DFT results

Task: estimate the DFT-r2SCAN result for CaMg2N2 in P-3m1.
Answer: shear modulus G 82 GPa and Young's modulus (Y) 198 GPa

Task: estimate the DFT-r2SCAN result for tetragonal Be4 Fe8 Re2 Si1 W1 in P4/mmm.
Answer: shear modulus G 84 GPa and Young's modulus (Y) 215 GPa